First-principles data

Zn2GaPN4 in I-4 (+1% biaxial strain in the (001) plane) was studied in PET-MAD-S 1.6 (machine-learned potential), where its lowest optical phonon frequency at Γ (imaginary shown as negative) equals 176.0 cm⁻¹.